{"compound": "rhombohedral yttrium monoaluminate(11-20) surface", "space_group": "R-3c", "system": "5.3 Å thick film", "method": "HSE06@PBE", "computed smallest direct gap [eV]": 5.552}
{"compound": "hexagonal BaPtSb", "space_group": "P-6m2", "system": "In_Sb, 1-in-8 replacement", "method": "r2SCAN", "electronic DOS in a window of about ±0.4 eV centered on the Fermi energy [states/eV per atom]": 0.561}